DFT (r2SCAN) run on hcp lithium (P6_3/mmc), (0001) face, 10.0 Å thick film finished: surface energy = 0.50 J/m2
DFT (r2SCAN) run on MoB4 (Immm), (110) surface, 15.2 Å film finished: surface energy = 2.05 J/m2
PET-MAD-S 1.6 (machine-learned potential) run on CuPt-type Ga2AsSb, (11-20) face, 6.3 Å thick film finished: surface energy = 0.60 J/m2
MACE-MPA-0 (machine-learned potential) run on corundum vanadium sesquioxide (R-3c), (0001) face, 4.7 Å thick film finished: surface energy = 1.27 J/m2
PET-OMAD-S (machine-learned potential) run on Ag1 K1 S4 Sb2 (C2), (100) face, 13.6 Å thick film finished: surface energy = 0.10 J/m2
RPBE run on Ge2 Nb1 Ti1 (Cmmm), (010) face, 9.4 Å thick film (remark: doubtful: it includes the strain energy of another functional's geometry) finished: surface energy = 0.89 J/m2
MEAM (force field) run on Cu3Au-type VPt3, (111) face, 9.0 Å thick film finished: surface energy = 2.06 J/m2
DFT (PBE) run on rutile vanadium dioxide (P4_2/mnm), (100) face, 4.6 Å thick film finished: surface energy = 0.59 J/m2
DFT (PBE) run on CuInTe2 (I-42d), (110) surface, 8.9 Å film finished: surface energy = 0.28 J/m2
PET-MAD-S 1.6+D3(BJ) (machine-learned potential) run on Hg1 Mg2 Se1 Te2 (Imm2), (100) face, 9.0 Å thick film finished: surface energy = 0.42 J/m2
DFT (PBEsol) run on Co1 Ni1 Ru1 (Imm2), (010) face, 7.1 Å thick film finished: surface energy = 3.20 J/m2
DFT (r2SCAN) run on B19 WIr (Pmma), (001) surface, 14.6 Å film (remark: doubtful: it includes the strain energy of another functional's geometry) finished: surface energy = 2.66 J/m2
SevenNet-0 (machine-learned potential) run on CsBrF (I4/mmm), (110) surface, 6.1 Å film finished: surface energy = 0.07 J/m2
DFT (r2SCAN) run on C2 Li1 Mo1 (R-3m), (11-20) face, 9.2 Å thick film finished: surface energy = 1.04 J/m2
r2SCAN+rVV10 run on TiMoSi2 (Pmn21), (100) surface, 7.9 Å film (remark: doubtful: it includes the strain energy of another functional's geometry) finished: surface energy = 2.26 J/m2
DFT (PBEsol) run on Fe3Ge (Pm-3m), (111) surface, 4.1 Å film finished: surface energy = 1.88 J/m2